Relaxed structures from a DFT study of SiH3N(CH3)2 adsorbed on Si-terminated IrSi(011) (axes b < a < c) precovered with 2.5 CH2CHCH2 per nm²

They can include metastable forms and reference structures, such as a clean host or a free molecule. Learned potentials proposed many of the starting structures, and made any amorphous part.

A slab (C12H20Ir48Si48), relaxed in rev-vdW-DF2 with the first 48 atoms held:
128
Lattice="13.176 0 0 -5.5698 11.9409 0 0 0 25" pbc="T T F"
Si 6.923 2.416 6
Si -0.296 2.818 6
Si 2.237 5.401 6
Si 8.194 5.803 6
Si -2.449 8.386 6
Si 3.507 8.788 6
Si 6.04 11.371 6
Si -1.179 11.774 6
Ir 0.398 0.6 6.788
Ir 4.62 2.107 6.788
Ir 8.888 3.585 6.788
Ir -0.066 5.092 6.788
Ir 4.201 6.571 6.788
Ir 8.423 8.078 6.788
Ir -0.485 9.556 6.788
Ir 3.737 11.063 6.788
Ir 6.696 0.194 7.05
Ir 10.963 1.672 7.05
Ir 2.009 3.179 7.05
Ir 6.277 4.657 7.05
Ir -2.677 6.164 7.05
Ir 1.59 7.643 7.05
Ir 5.812 9.15 7.05
Ir -3.096 10.628 7.05
Si 2.703 0.961 7.837
Si 8.66 1.364 7.837
Si 11.193 3.947 7.837
Si 3.973 4.349 7.837
Si 6.506 6.932 7.837
Si -0.713 7.334 7.837
Si 1.82 9.917 7.837
Si 7.777 10.319 7.837
Si 12.434 0.724 8.916
Si 5.215 1.126 8.916
Si 7.747 3.709 8.916
Si 0.528 4.111 8.916
Si 3.061 6.694 8.916
Si 9.018 7.096 8.916
Si -1.625 9.68 8.916
Si 4.331 10.082 8.916
Ir 10.131 0.415 9.704
Ir 1.222 1.894 9.704
Ir 5.444 3.401 9.704
Ir 9.712 4.879 9.704
Ir 0.758 6.386 9.704
Ir 5.025 7.864 9.704
Ir -3.929 9.371 9.704
Ir 0.339 10.849 9.704
Ir 7.513 1.494 9.922
Ir -1.371 2.955 9.884
Ir 2.826 4.479 9.922
Ir 7.119 5.94 9.884
Ir -1.86 7.464 9.922
Ir 2.432 8.926 9.884
Ir 6.629 10.449 9.922
Ir -2.254 11.911 9.884
Si 3.494 2.265 10.699
Si 9.533 2.63 10.678
Si -1.193 5.25 10.699
Si 4.847 5.615 10.678
Si 7.297 8.235 10.699
Si 0.16 8.601 10.678
Si 2.61 11.221 10.699
Si -4.526 11.586 10.678
Si 0.1 2.01 11.905
Si 6.042 2.414 11.886
Si 8.589 4.995 11.905
Si 1.356 5.399 11.886
Si 3.903 7.98 11.905
Si -3.331 8.385 11.886
Si -0.784 10.966 11.905
Si 5.159 11.37 11.886
Ir 10.933 1.743 12.499
Ir 6.247 4.728 12.499
Ir 1.56 7.714 12.499
Ir -3.126 10.699 12.499
Ir 6.768 0.205 12.566
Ir 8.317 2.743 12.643
Ir 2.081 3.191 12.567
Ir 3.631 5.729 12.642
Ir -2.605 6.176 12.566
Ir -1.056 8.714 12.643
Ir 5.885 9.161 12.567
Ir 7.434 11.699 12.642
Ir 4.112 1.229 12.671
Ir -0.576 4.213 12.669
Ir 7.915 7.199 12.671
Ir 3.228 10.183 12.669
Si 9.064 0.529 13.548
Si 4.376 3.515 13.55
Si -0.309 6.5 13.548
Si 8.179 9.485 13.55
Si 1.82 0.89 13.554
Si 10.309 3.874 13.554
Si 5.623 6.86 13.554
Si 0.936 9.845 13.554
C 6.818 0.166 14.809
C 2.127 3.153 14.809
C -2.555 6.137 14.809
C 5.93 9.123 14.809
H 6.113 0.967 15.071
H 1.411 3.942 15.075
H 9.917 6.938 15.071
H 5.214 9.912 15.075
C 1.641 1.763 15.234
C 10.116 4.753 15.23
C 5.444 7.733 15.234
C 0.743 10.724 15.23
C 8.248 0.506 15.267
C 3.553 3.513 15.266
C -1.125 6.476 15.267
C 7.356 9.483 15.266
H 0.571 1.775 15.5
H 9.041 4.777 15.475
H 4.374 7.745 15.5
H -0.332 10.748 15.475
H 8.3 1.501 15.74
H 3.595 4.52 15.712
H -1.073 7.47 15.74
H 7.398 10.491 15.712
H 3.97 2.789 15.984
H -0.708 5.729 15.962
H 7.773 8.759 15.984
H 3.095 11.7 15.962
H 2.211 1.327 16.07
H 10.665 4.314 16.078
H 6.015 7.297 16.07
H 1.293 10.285 16.078

A slab (C12H20Ir48Si48), relaxed in rev-vdW-DF2 with the first 48 atoms held:
128
Lattice="13.176 0 0 -5.5698 11.9409 0 0 0 25" pbc="T T F"
Si 6.923 2.416 6
Si -0.296 2.818 6
Si 2.237 5.401 6
Si 8.194 5.803 6
Si -2.449 8.386 6
Si 3.507 8.788 6
Si 6.04 11.371 6
Si -1.179 11.774 6
Ir 0.398 0.6 6.788
Ir 4.62 2.107 6.788
Ir 8.888 3.585 6.788
Ir -0.066 5.092 6.788
Ir 4.201 6.571 6.788
Ir 8.423 8.078 6.788
Ir -0.485 9.556 6.788
Ir 3.737 11.063 6.788
Ir 6.696 0.194 7.05
Ir 10.963 1.672 7.05
Ir 2.009 3.179 7.05
Ir 6.277 4.657 7.05
Ir -2.677 6.164 7.05
Ir 1.59 7.643 7.05
Ir 5.812 9.15 7.05
Ir -3.096 10.628 7.05
Si 2.703 0.961 7.837
Si 8.66 1.364 7.837
Si 11.193 3.947 7.837
Si 3.973 4.349 7.837
Si 6.506 6.932 7.837
Si -0.713 7.334 7.837
Si 1.82 9.917 7.837
Si 7.777 10.319 7.837
Si 12.434 0.724 8.916
Si 5.215 1.126 8.916
Si 7.747 3.709 8.916
Si 0.528 4.111 8.916
Si 3.061 6.694 8.916
Si 9.018 7.096 8.916
Si -1.625 9.68 8.916
Si 4.331 10.082 8.916
Ir 10.131 0.415 9.704
Ir 1.222 1.894 9.704
Ir 5.444 3.401 9.704
Ir 9.712 4.879 9.704
Ir 0.758 6.386 9.704
Ir 5.025 7.864 9.704
Ir -3.929 9.371 9.704
Ir 0.339 10.849 9.704
Ir 7.509 1.497 9.924
Ir -1.377 2.956 9.884
Ir 2.819 4.48 9.884
Ir 7.113 5.945 9.925
Ir -1.864 7.467 9.925
Ir 2.427 8.926 9.884
Ir 6.622 10.45 9.884
Ir -2.26 11.916 9.925
Si 3.489 2.282 10.672
Si 9.525 2.633 10.673
Si -1.196 5.254 10.701
Si 4.825 5.615 10.701
Si 7.292 8.253 10.672
Si 0.152 8.604 10.673
Si 2.607 11.224 10.701
Si -4.548 11.585 10.701
Si 0.067 2.008 11.897
Si 6.034 2.444 11.889
Si 8.594 5.009 11.889
Si 1.349 5.388 11.897
Si 3.871 7.979 11.897
Si -3.339 8.414 11.889
Si -0.779 10.979 11.889
Si 5.153 11.359 11.897
Ir 10.916 1.739 12.487
Ir 2.088 3.164 12.486
Ir 1.543 7.709 12.488
Ir 5.891 9.135 12.486
Ir 6.765 0.221 12.576
Ir 4.106 1.242 12.643
Ir 8.321 2.753 12.643
Ir 6.271 4.731 12.577
Ir -2.608 6.191 12.576
Ir 7.909 7.213 12.643
Ir -1.052 8.724 12.643
Ir -3.102 10.701 12.577
Ir -0.579 4.211 12.671
Ir 3.618 5.734 12.672
Ir 3.224 10.181 12.671
Ir 7.422 11.705 12.672
Si 9.064 0.524 13.549
Si -0.309 6.495 13.55
Si 1.772 0.973 13.55
Si 4.28 3.517 13.55
Si 10.309 3.875 13.551
Si 5.575 6.943 13.55
Si 8.084 9.488 13.55
Si 0.936 9.845 13.551
C 6.819 0.155 14.818
C 6.186 4.75 14.819
C -2.554 6.126 14.818
C -3.187 10.721 14.819
H 6.073 0.91 15.095
H 7.182 4.385 15.096
H 9.876 6.881 15.095
H -2.19 10.355 15.095
C 5.083 3.776 15.25
C 10.195 4.717 15.248
C -4.29 9.746 15.25
C 0.822 10.687 15.248
C 2.163 0.235 15.262
C 8.234 0.561 15.262
C 5.965 6.206 15.262
C -1.139 6.531 15.262
H 5.502 2.83 15.63
H 9.156 4.704 15.615
H -3.871 8.801 15.631
H -0.217 10.674 15.615
H 3.09 0.689 15.653
H 8.259 1.587 15.665
H 6.892 6.659 15.653
H -1.113 7.558 15.665
H 1.37 0.344 16.018
H 4.407 4.187 16.016
H 10.841 4.278 16.025
H -0.706 5.847 16.01
H 5.171 6.314 16.018
H 1.469 10.248 16.024
H 8.209 10.159 16.015
H 3.097 11.818 16.01

A slab (C12H20Ir48Si48), relaxed in rev-vdW-DF2 with the first 48 atoms held:
128
Lattice="13.176 0 0 -5.5698 11.9409 0 0 0 25" pbc="T T F"
Si 6.923 2.416 6
Si -0.296 2.818 6
Si 2.237 5.401 6
Si 8.194 5.803 6
Si -2.449 8.386 6
Si 3.507 8.788 6
Si 6.04 11.371 6
Si -1.179 11.774 6
Ir 0.398 0.6 6.788
Ir 4.62 2.107 6.788
Ir 8.888 3.585 6.788
Ir -0.066 5.092 6.788
Ir 4.201 6.571 6.788
Ir 8.423 8.078 6.788
Ir -0.485 9.556 6.788
Ir 3.737 11.063 6.788
Ir 6.696 0.194 7.05
Ir 10.963 1.672 7.05
Ir 2.009 3.179 7.05
Ir 6.277 4.657 7.05
Ir -2.677 6.164 7.05
Ir 1.59 7.643 7.05
Ir 5.812 9.15 7.05
Ir -3.096 10.628 7.05
Si 2.703 0.961 7.837
Si 8.66 1.364 7.837
Si 11.193 3.947 7.837
Si 3.973 4.349 7.837
Si 6.506 6.932 7.837
Si -0.713 7.334 7.837
Si 1.82 9.917 7.837
Si 7.777 10.319 7.837
Si 12.434 0.724 8.916
Si 5.215 1.126 8.916
Si 7.747 3.709 8.916
Si 0.528 4.111 8.916
Si 3.061 6.694 8.916
Si 9.018 7.096 8.916
Si -1.625 9.68 8.916
Si 4.331 10.082 8.916
Ir 10.131 0.415 9.704
Ir 1.222 1.894 9.704
Ir 5.444 3.401 9.704
Ir 9.712 4.879 9.704
Ir 0.758 6.386 9.704
Ir 5.025 7.864 9.704
Ir -3.929 9.371 9.704
Ir 0.339 10.849 9.704
Ir 7.51 1.498 9.926
Ir -1.377 2.951 9.881
Ir 2.822 4.478 9.886
Ir 7.114 5.948 9.928
Ir -1.865 7.46 9.92
Ir 2.425 8.922 9.884
Ir 6.641 10.479 9.94
Ir -2.247 11.918 9.873
Si 3.503 2.263 10.684
Si 9.524 2.638 10.675
Si -1.196 5.248 10.7
Si 4.827 5.611 10.702
Si 7.303 8.242 10.679
Si 0.149 8.604 10.668
Si 2.597 11.222 10.697
Si -4.517 11.594 10.68
Si 0.057 1.964 11.917
Si 6.024 2.442 11.895
Si 8.592 5.009 11.896
Si 1.34 5.375 11.898
Si 3.846 7.964 11.892
Si -3.333 8.387 11.891
Si -0.785 10.969 11.898
Si 5.104 11.333 11.88
Ir 5.874 9.098 12.45
Ir -3.14 10.716 12.44
Ir 10.891 1.723 12.483
Ir 2.084 3.144 12.459
Ir 1.527 7.698 12.483
Ir 6.758 0.217 12.573
Ir 8.306 2.751 12.642
Ir 6.265 4.739 12.582
Ir -2.604 6.178 12.58
Ir -1.069 8.717 12.632
Ir 4.113 1.229 12.684
Ir -0.58 4.184 12.662
Ir 3.604 5.721 12.665
Ir 7.916 7.22 12.676
Ir 3.202 10.163 12.667
Ir 7.339 11.618 12.673
Si 9.042 0.516 13.549
Si 1.841 0.895 13.509
Si 4.276 3.515 13.548
Si -0.314 6.48 13.549
Si 10.308 3.863 13.551
Si 5.557 6.937 13.552
Si 8.146 9.478 13.552
Si 0.916 9.836 13.551
C 6.8 0.15 14.815
C 6.165 4.761 14.83
C -2.549 6.12 14.823
C 7.625 11.666 14.905
H 12.163 0.018 15.145
H 6.079 0.932 15.084
H 7.16 4.394 15.108
H 9.895 6.89 15.099
C 1.053 0.778 15.239
C 10.181 4.715 15.246
C 0.747 10.699 15.234
C 8.225 0.511 15.269
C 5.058 3.789 15.255
C 5.941 6.215 15.272
C -1.127 6.502 15.267
C 7.957 10.231 15.306
H 0.592 1.754 15.461
H -0.319 10.711 15.515
H 5.471 2.846 15.646
H 9.136 4.711 15.596
H 8.27 1.518 15.716
H 6.867 6.673 15.661
H -1.089 7.523 15.683
H 7.111 9.748 15.82
H -4.311 10.153 15.923
H 4.373 4.207 16.009
H 10.811 4.272 16.034
H -0.696 5.801 15.999
H 5.145 6.324 16.025
H 3.077 11.727 15.983
H 1.743 0.5 16.05
H 1.329 10.255 16.058

A slab (C12H20Ir48Si48), relaxed in rev-vdW-DF2 with the first 48 atoms held:
128
Lattice="13.176 0 0 -5.5698 11.9409 0 0 0 25" pbc="T T F"
Si 6.923 2.416 6
Si -0.296 2.818 6
Si 2.237 5.401 6
Si 8.194 5.803 6
Si -2.449 8.386 6
Si 3.507 8.788 6
Si 6.04 11.371 6
Si -1.179 11.774 6
Ir 0.398 0.6 6.788
Ir 4.62 2.107 6.788
Ir 8.888 3.585 6.788
Ir -0.066 5.092 6.788
Ir 4.201 6.571 6.788
Ir 8.423 8.078 6.788
Ir -0.485 9.556 6.788
Ir 3.737 11.063 6.788
Ir 6.696 0.194 7.05
Ir 10.963 1.672 7.05
Ir 2.009 3.179 7.05
Ir 6.277 4.657 7.05
Ir -2.677 6.164 7.05
Ir 1.59 7.643 7.05
Ir 5.812 9.15 7.05
Ir -3.096 10.628 7.05
Si 2.703 0.961 7.837
Si 8.66 1.364 7.837
Si 11.193 3.947 7.837
Si 3.973 4.349 7.837
Si 6.506 6.932 7.837
Si -0.713 7.334 7.837
Si 1.82 9.917 7.837
Si 7.777 10.319 7.837
Si 12.434 0.724 8.916
Si 5.215 1.126 8.916
Si 7.747 3.709 8.916
Si 0.528 4.111 8.916
Si 3.061 6.694 8.916
Si 9.018 7.096 8.916
Si -1.625 9.68 8.916
Si 4.331 10.082 8.916
Ir 10.131 0.415 9.704
Ir 1.222 1.894 9.704
Ir 5.444 3.401 9.704
Ir 9.712 4.879 9.704
Ir 0.758 6.386 9.704
Ir 5.025 7.864 9.704
Ir -3.929 9.371 9.704
Ir 0.339 10.849 9.704
Ir 7.526 1.522 9.943
Ir -1.363 2.967 9.876
Ir 2.822 4.478 9.921
Ir 7.112 5.935 9.882
Ir -1.847 7.493 9.943
Ir 2.44 8.938 9.876
Ir 6.626 10.448 9.921
Ir -2.261 11.905 9.882
Si 3.481 2.263 10.697
Si 9.546 2.634 10.682
Si -1.171 5.237 10.695
Si 4.837 5.622 10.673
Si 7.284 8.233 10.697
Si 0.173 8.604 10.682
Si 2.633 11.208 10.695
Si -4.536 11.593 10.673
Si 0.095 2.013 11.904
Si 5.98 2.368 11.882
Si 8.527 4.936 11.913
Si 1.343 5.403 11.897
Si 3.898 7.984 11.904
Si -3.393 8.338 11.882
Si -0.846 10.907 11.912
Si 5.146 11.373 11.898
Ir 6.755 0.128 12.432
Ir 10.917 1.766 12.449
Ir -2.618 6.098 12.432
Ir 1.544 7.737 12.45
Ir 6.194 4.7 12.486
Ir -3.179 10.671 12.485
Ir 2.073 3.19 12.575
Ir 3.605 5.729 12.632
Ir 5.876 9.161 12.575
Ir 7.408 11.699 12.632
Ir 4.086 1.182 12.658
Ir 8.211 2.654 12.665
Ir -0.567 4.222 12.724
Ir 7.889 7.153 12.658
Ir -1.162 8.624 12.665
Ir 3.236 10.192 12.724
Si 4.35 3.487 13.548
Si 10.323 3.876 13.514
Si 8.153 9.458 13.548
Si 0.951 9.846 13.514
Si 9.026 0.523 13.558
Si 1.8 0.872 13.551
Si -0.346 6.494 13.557
Si 5.604 6.842 13.551
C 2.113 3.135 14.817
C 5.916 9.106 14.817
C 8.474 2.722 14.898
C -0.9 8.693 14.898
H 7.443 3.017 15.132
H 1.403 3.928 15.086
H -1.931 8.989 15.132
H 5.206 9.899 15.086
C 1.616 1.746 15.23
C 9.508 3.775 15.233
C 5.42 7.717 15.23
C 0.134 9.745 15.233
C 8.802 1.289 15.302
C 3.542 3.479 15.271
C -0.573 7.26 15.302
C 7.345 9.45 15.271
H 9.047 4.754 15.441
H -0.327 10.725 15.44
H 0.545 1.766 15.491
H 4.348 7.737 15.491
H 3.596 4.484 15.72
H 7.399 10.455 15.72
H 7.952 0.804 15.807
H -1.424 6.773 15.804
H 9.702 1.211 15.932
H 0.326 7.181 15.934
H 3.96 2.746 15.978
H 7.763 8.717 15.979
H 2.18 1.302 16.067
H 10.187 3.502 16.056
H 5.983 7.274 16.067
H 0.812 9.473 16.057

A slab (C14H29Ir48NSi49), relaxed in rev-vdW-DF2 with the first 48 atoms held:
141
Lattice="13.176 0 0 -5.5698 11.9409 0 0 0 27.5" pbc="T T F"
Si 6.923 2.416 6
Si -0.296 2.818 6
Si 2.237 5.401 6
Si 8.194 5.803 6
Si -2.449 8.386 6
Si 3.507 8.788 6
Si 6.04 11.371 6
Si -1.179 11.774 6
Ir 0.398 0.6 6.788
Ir 4.62 2.107 6.788
Ir 8.888 3.585 6.788
Ir -0.066 5.092 6.788
Ir 4.201 6.571 6.788
Ir 8.423 8.078 6.788
Ir -0.485 9.556 6.788
Ir 3.737 11.063 6.788
Ir 6.696 0.194 7.05
Ir 10.963 1.672 7.05
Ir 2.009 3.179 7.05
Ir 6.277 4.657 7.05
Ir -2.677 6.164 7.05
Ir 1.59 7.643 7.05
Ir 5.812 9.15 7.05
Ir -3.096 10.628 7.05
Si 2.703 0.961 7.837
Si 8.66 1.364 7.837
Si 11.193 3.947 7.837
Si 3.973 4.349 7.837
Si 6.506 6.932 7.837
Si -0.713 7.334 7.837
Si 1.82 9.917 7.837
Si 7.777 10.319 7.837
Si 12.434 0.724 8.916
Si 5.215 1.126 8.916
Si 7.747 3.709 8.916
Si 0.528 4.111 8.916
Si 3.061 6.694 8.916
Si 9.018 7.096 8.916
Si -1.625 9.68 8.916
Si 4.331 10.082 8.916
Ir 10.131 0.415 9.704
Ir 1.222 1.894 9.704
Ir 5.444 3.401 9.704
Ir 9.712 4.879 9.704
Ir 0.758 6.386 9.704
Ir 5.025 7.864 9.704
Ir -3.929 9.371 9.704
Ir 0.339 10.849 9.704
Ir 7.514 1.495 9.922
Ir -1.371 2.955 9.887
Ir 2.826 4.48 9.923
Ir 7.118 5.941 9.885
Ir -1.86 7.463 9.921
Ir 2.432 8.926 9.885
Ir 6.629 10.45 9.922
Ir -2.254 11.912 9.885
Si 3.491 2.268 10.697
Si 9.537 2.627 10.686
Si -1.191 5.249 10.702
Si 4.847 5.616 10.68
Si 7.295 8.237 10.698
Si 0.161 8.6 10.678
Si 2.612 11.22 10.699
Si -4.528 11.588 10.678
Si 0.1 2.013 11.911
Si 6.046 2.417 11.882
Si 8.588 4.996 11.902
Si 1.355 5.398 11.889
Si 3.902 7.982 11.905
Si -3.334 8.384 11.881
Si -0.784 10.964 11.901
Si 5.157 11.376 11.888
Ir 10.934 1.747 12.521
Ir 6.247 4.731 12.502
Ir 1.559 7.713 12.5
Ir -3.126 10.697 12.492
Ir 6.765 0.206 12.56
Ir 8.318 2.746 12.647
Ir 2.083 3.189 12.574
Ir 3.631 5.731 12.644
Ir -2.607 6.18 12.562
Ir -1.058 8.713 12.639
Ir 5.882 9.165 12.566
Ir 7.434 11.701 12.645
Ir 4.116 1.23 12.662
Ir -0.576 4.215 12.678
Ir 7.911 7.2 12.668
Ir 3.226 10.185 12.672
Si 1.829 0.881 13.548
Si 4.381 3.514 13.549
Si 8.181 9.485 13.547
Si 9.053 0.528 13.553
Si 10.305 3.887 13.562
Si -0.312 6.503 13.552
Si 5.622 6.864 13.557
Si 0.934 9.844 13.553
C 6.794 0.169 14.801
C 2.146 3.124 14.823
C -2.572 6.162 14.801
C 5.932 9.131 14.809
H 6.079 0.962 15.059
H 1.4 3.884 15.091
H 9.907 6.972 15.053
H 5.219 9.925 15.069
C 1.722 1.714 15.244
C 10.08 4.788 15.226
C 5.439 7.744 15.234
C 0.733 10.723 15.226
C 8.216 0.525 15.265
C 3.56 3.533 15.267
C -1.142 6.494 15.266
C 7.359 9.486 15.263
H 8.997 4.822 15.43
H 4.367 7.761 15.492
H -0.341 10.736 15.475
H 0.683 1.677 15.606
H 8.257 1.53 15.716
H 3.58 4.557 15.676
H -1.086 7.491 15.733
H 7.409 10.492 15.71
H 11.285 1.549 15.82
H 2.369 1.272 16.02
H 3.995 2.844 16.01
H -0.735 5.75 15.971
H 7.776 8.761 15.981
H 3.055 11.737 15.984
H 10.594 4.362 16.101
H 6.002 7.309 16.075
H 1.291 10.293 16.074
H -0.452 3.367 16.69
H 11.077 0.079 16.805
C 11.209 1.171 16.86
H 10.293 1.606 17.31
N 12.408 1.499 17.612
C -0.518 2.926 17.703
H 0.436 3.121 18.214
H -1.32 3.466 18.248
H 7.35 10.976 18.272
Si -0.135 0.423 18.807
H 1.291 0.794 19.041
H 12.339 0.464 20.136

A slab (C14H29Ir48NSi49), relaxed in rev-vdW-DF2 with the first 48 atoms held:
141
Lattice="13.176 0 0 -5.5698 11.9409 0 0 0 27.5" pbc="T T F"
Si 6.923 2.416 6
Si -0.296 2.818 6
Si 2.237 5.401 6
Si 8.194 5.803 6
Si -2.449 8.386 6
Si 3.507 8.788 6
Si 6.04 11.371 6
Si -1.179 11.774 6
Ir 0.398 0.6 6.788
Ir 4.62 2.107 6.788
Ir 8.888 3.585 6.788
Ir -0.066 5.092 6.788
Ir 4.201 6.571 6.788
Ir 8.423 8.078 6.788
Ir -0.485 9.556 6.788
Ir 3.737 11.063 6.788
Ir 6.696 0.194 7.05
Ir 10.963 1.672 7.05
Ir 2.009 3.179 7.05
Ir 6.277 4.657 7.05
Ir -2.677 6.164 7.05
Ir 1.59 7.643 7.05
Ir 5.812 9.15 7.05
Ir -3.096 10.628 7.05
Si 2.703 0.961 7.837
Si 8.66 1.364 7.837
Si 11.193 3.947 7.837
Si 3.973 4.349 7.837
Si 6.506 6.932 7.837
Si -0.713 7.334 7.837
Si 1.82 9.917 7.837
Si 7.777 10.319 7.837
Si 12.434 0.724 8.916
Si 5.215 1.126 8.916
Si 7.747 3.709 8.916
Si 0.528 4.111 8.916
Si 3.061 6.694 8.916
Si 9.018 7.096 8.916
Si -1.625 9.68 8.916
Si 4.331 10.082 8.916
Ir 10.131 0.415 9.704
Ir 1.222 1.894 9.704
Ir 5.444 3.401 9.704
Ir 9.712 4.879 9.704
Ir 0.758 6.386 9.704
Ir 5.025 7.864 9.704
Ir -3.929 9.371 9.704
Ir 0.339 10.849 9.704
Ir 7.512 1.495 9.928
Ir -1.374 2.963 9.893
Ir 2.823 4.479 9.881
Ir 7.116 5.959 9.919
Ir -1.86 7.467 9.928
Ir 2.434 8.928 9.884
Ir -2.257 11.916 9.899
Ir 6.627 10.446 9.982
Si 3.5 2.265 10.689
Si 9.539 2.63 10.678
Si -1.192 5.258 10.708
Si 4.819 5.623 10.68
Si 7.289 8.251 10.71
Si 0.159 8.604 10.678
Si 2.608 11.226 10.696
Si -4.517 11.579 10.727
Si 0.07 2.034 11.892
Si 6.036 2.404 11.87
Si 8.624 5.035 11.88
Si 1.366 5.402 11.896
Si 3.908 8.008 11.872
Si -3.302 8.429 11.873
Si -0.79 10.983 11.905
Si 5.18 11.387 11.886
Ir 10.93 1.755 12.526
Ir 2.103 3.186 12.472
Ir 6.308 4.701 12.487
Ir 1.573 7.715 12.488
Ir 6.761 0.213 12.586
Ir 8.33 2.76 12.632
Ir -2.596 6.213 12.593
Ir -3.112 10.732 12.582
Ir 4.106 1.24 12.705
Ir -0.569 4.228 12.686
Ir 3.656 5.745 12.682
Ir 7.93 7.262 12.674
Ir -1.041 8.726 12.653
Ir 3.22 10.217 12.673
Ir 7.461 11.744 12.719
Ir 5.843 9.203 12.808
Si 1.814 0.992 13.526
Si 4.33 3.534 13.508
Si 5.636 6.824 13.529
Si 0.937 9.841 13.547
Si 9.057 0.562 13.552
Si 10.314 3.902 13.552
Si -0.284 6.51 13.554
Si 8.243 9.487 13.622
C 6.35 4.651 14.712
C 6.811 0.145 14.822
C -2.534 6.158 14.827
C 4.995 9.138 14.9
H 4.014 9.631 14.89
C 6.154 9.941 14.943
H 5.99 11.022 14.893
H 7.329 4.218 14.953
H 6.068 0.902 15.105
H 9.916 6.933 15.111
C 5.21 3.752 15.184
C 6.214 6.094 15.201
C 0.804 10.678 15.247
C 8.227 0.55 15.273
H -0.44 2.746 15.301
C 10.189 4.755 15.253
C -1.109 6.536 15.273
H 4.985 8.171 15.408
C 7.514 9.505 15.421
N 1.715 1.212 15.537
H 2.104 3.31 15.498
H 7.202 6.518 15.452
H 5.592 2.787 15.559
H 9.145 4.758 15.604
H -0.251 10.655 15.566
H 8.244 1.566 15.703
H 3.527 2.261 15.745
H -1.069 7.556 15.691
H -3.567 11.042 15.669
H 12.309 0.358 15.914
H 7.502 8.504 15.873
H 3.429 0.081 16.038
C 2.476 2.408 16.006
H 4.607 4.219 15.98
H 10.814 4.314 16.048
H -0.687 5.833 16.01
H 1.422 10.242 16.049
H 3.089 11.793 16.011
Si -0.01 1.547 16.059
H 5.559 6.187 16.085
H 7.928 10.216 16.145
C 2.34 0.012 16.173
H 2.383 2.506 17.1
H -3.463 11.921 17.25
H 0.142 1.846 17.518

A slab (C14H29Ir48NSi49), relaxed in rev-vdW-DF2 with the first 48 atoms held:
141
Lattice="13.176 0 0 -5.5698 11.9409 0 0 0 27.5" pbc="T T F"
Si 6.923 2.416 6
Si -0.296 2.818 6
Si 2.237 5.401 6
Si 8.194 5.803 6
Si -2.449 8.386 6
Si 3.507 8.788 6
Si 6.04 11.371 6
Si -1.179 11.774 6
Ir 0.398 0.6 6.788
Ir 4.62 2.107 6.788
Ir 8.888 3.585 6.788
Ir -0.066 5.092 6.788
Ir 4.201 6.571 6.788
Ir 8.423 8.078 6.788
Ir -0.485 9.556 6.788
Ir 3.737 11.063 6.788
Ir 6.696 0.194 7.05
Ir 10.963 1.672 7.05
Ir 2.009 3.179 7.05
Ir 6.277 4.657 7.05
Ir -2.677 6.164 7.05
Ir 1.59 7.643 7.05
Ir 5.812 9.15 7.05
Ir -3.096 10.628 7.05
Si 2.703 0.961 7.837
Si 8.66 1.364 7.837
Si 11.193 3.947 7.837
Si 3.973 4.349 7.837
Si 6.506 6.932 7.837
Si -0.713 7.334 7.837
Si 1.82 9.917 7.837
Si 7.777 10.319 7.837
Si 12.434 0.724 8.916
Si 5.215 1.126 8.916
Si 7.747 3.709 8.916
Si 0.528 4.111 8.916
Si 3.061 6.694 8.916
Si 9.018 7.096 8.916
Si -1.625 9.68 8.916
Si 4.331 10.082 8.916
Ir 10.131 0.415 9.704
Ir 1.222 1.894 9.704
Ir 5.444 3.401 9.704
Ir 9.712 4.879 9.704
Ir 0.758 6.386 9.704
Ir 5.025 7.864 9.704
Ir -3.929 9.371 9.704
Ir 0.339 10.849 9.704
Ir 7.516 1.491 9.936
Ir 7.112 5.942 9.902
Ir -1.867 7.473 9.915
Ir 2.423 8.925 9.887
Ir 6.618 10.455 9.88
Ir -2.26 11.918 9.929
Ir -1.365 2.982 9.986
Ir 2.817 4.468 9.958
Si 3.493 2.27 10.672
Si 9.544 2.608 10.705
Si -1.187 5.291 10.687
Si 4.829 5.625 10.685
Si 7.287 8.247 10.68
Si 0.154 8.607 10.664
Si 2.618 11.221 10.711
Si -4.548 11.579 10.68
Si 0.095 1.985 11.848
Si 6.092 2.405 11.854
Si 8.55 4.993 11.866
Si 1.315 5.355 11.904
Si 3.839 7.989 11.873
Si -3.369 8.389 11.869
Si -0.769 10.988 11.887
Si 5.152 11.448 11.917
Ir 6.234 4.728 12.529
Ir -2.636 6.19 12.524
Ir 1.52 7.689 12.487
Ir 5.868 9.149 12.47
Ir -3.09 10.665 12.543
Ir 6.77 0.211 12.597
Ir -1.069 8.717 12.615
Ir 4.097 1.262 12.661
Ir 8.355 2.723 12.671
Ir -0.645 4.149 12.724
Ir 3.606 5.737 12.671
Ir 7.872 7.191 12.678
Ir 3.226 10.194 12.693
Ir 7.446 11.662 12.665
Ir 1.981 3.156 12.791
Ir 11.044 1.742 12.865
Si 4.362 3.514 13.359
Si 1.795 0.855 13.546
Si -0.359 6.52 13.538
Si 5.564 6.933 13.469
Si 8.088 9.465 13.522
Si 0.925 9.829 13.541
Si 9.07 0.507 13.62
Si 10.202 3.973 13.558
C 6.791 0.137 14.835
C 12.05 2.104 14.836
C -0.314 3.359 14.788
C 1.183 3.371 14.81
C -2.646 6.245 14.758
C -3.146 10.642 14.789
H -0.55 1.188 15.023
H 9.815 7.046 14.979
H 6.056 0.908 15.106
H 1.535 4.367 15.12
H 3.52 9.12 15.113
H -2.168 10.227 15.059
C 10 4.879 15.213
C -1.231 6.626 15.233
C -4.289 9.722 15.23
C 0.763 10.671 15.242
C 2.253 0.154 15.256
C 8.203 0.513 15.316
H -0.733 4.133 15.437
H 8.916 4.93 15.407
N 5.333 7.137 15.444
H 1.624 2.614 15.479
H 3.33 6.405 15.483
H 3.212 0.596 15.576
H 11.224 2.175 15.559
H -1.196 7.673 15.579
H 5.887 9.829 15.592
H -0.291 10.671 15.562
H 8.23 1.533 15.737
H 7.422 7.472 15.687
H -3.902 8.78 15.652
H 4.592 5.174 15.78
Si 4.795 8.862 15.832
H 6.889 5.785 15.932
H -0.851 5.989 16.05
C 4.29 6.21 15.986
H 8.229 10.187 15.983
H 1.524 0.259 16.077
H 10.491 4.469 16.111
C 6.634 6.839 16.116
H 1.365 10.227 16.052
H 3.032 11.754 16.071
H 4.192 6.359 17.073
H 6.55 7.018 17.2
H 4.55 8.744 17.31
